First-principles data

methylated amorphous SiO2 (a model of SiOCH), with 2.8 Si-CH3 and 1.4 OH per nm², reaction Ru(tmm)(CO)3 → Ru(tmm)(CO)2* + CO (Ru(tmm)(CO)3 = tricarbonyl(trimethylenemethane)ruthenium) at a full inhibitor layer of bis(dimethylamino)dimethylsilane (bound by SiMe2(NMe2)2 + H* → SiC4H12N* + C2H7N; 0.7 per nm²), 1.45 nm² cell, gas at 10 Pa by transition-state theory on optB88-vdW//r²SCAN+rVV10 (remark: not checked against measurements; from a constrained structure, not a true saddle; one patch of a glass that a learned potential made; the constraint may raise the top; the slab may have a lower form; with estimated vibrations) → log10 of the net rate per site in s⁻¹, ignoring competing reactions (150 °C) -22.9, log10 of the net rate per site in s⁻¹, ignoring competing reactions (250 °C) -18.7, log10 of the net rate per site in s⁻¹, ignoring competing reactions (350 °C) -15.7